Computed values

r2SCAN run on Ca2YSbO6 (Fm-3m) finished: photon energy at which the absorption coefficient reaches 10 μm⁻¹ = 5.549 eV, optical reflectance for 589 nm light = 10.26 %, n(589 nm) = 1.942, absorption index k at 589 nm = 0.000, n(193 nm) = 2.706, absorption index k at 193 nm = 1.198
r2SCAN+D3(BJ) run on HgBrI (Cmc21) finished: photon energy at which the absorption coefficient reaches 10 μm⁻¹ = 3.055 eV, optical reflectance for 589 nm light = 17.04 %, n(589 nm) = 2.406, absorption index k at 589 nm = 0.000, n(193 nm) = 1.762, absorption index k at 193 nm = 1.394
r2SCANh run on chalcopyrite CuBSe2 (I-42d) finished: photon energy at which the absorption coefficient reaches 10 μm⁻¹ = 3.285 eV, optical reflectance for 589 nm light = 26.04 %, n(589 nm) = 3.084, absorption index k at 589 nm = 0.000, n(193 nm) = 2.724, absorption index k at 193 nm = 1.268
r2SCAN run on PdGeS (Pca21), biaxially strained by -0.75% in the (010) plane finished: photon energy at which the absorption coefficient reaches 10 μm⁻¹ = 1.068 eV, optical reflectance for 589 nm light = 53.64 %, n(589 nm) = 5.102, absorption index k at 589 nm = 2.605, n(193 nm) = 1.457, absorption index k at 193 nm = 1.819
HSE06 run on Ge2Bi2S5 (P-3m1), biaxially strained by +2.4% in the (0001) plane finished: photon energy at which the absorption coefficient reaches 10 μm⁻¹ = 1.750 eV, optical reflectance for 589 nm light = 49.20 %, n(589 nm) = 5.455, absorption index k at 589 nm = 1.137, n(193 nm) = 0.784, absorption index k at 193 nm = 1.886
TASK run on magnesium telluride MgTe (P42/mnm), -0.5% strain applied along the [100] axis finished: photon energy at which the absorption coefficient reaches 10 μm⁻¹ = 5.329 eV, optical reflectance for 589 nm light = 11.41 %, n(589 nm) = 2.020, absorption index k at 589 nm = 0.000, n(193 nm) = 2.867, absorption index k at 193 nm = 1.864
r2SCAN run on calcium nitride Ca3N2 (P63/mmc) finished: photon energy at which the absorption coefficient reaches 10 μm⁻¹ = 2.574 eV, optical reflectance for 589 nm light = 21.59 %, n(589 nm) = 2.729, absorption index k at 589 nm = 0.126, n(193 nm) = 1.741, absorption index k at 193 nm = 0.668
HSE06 run on PtGe2O4 (P21/c) finished: photon energy at which the absorption coefficient reaches 10 μm⁻¹ = 2.883 eV, optical reflectance for 589 nm light = 22.06 %, n(589 nm) = 2.753, absorption index k at 589 nm = 0.208, n(193 nm) = 2.482, absorption index k at 193 nm = 1.062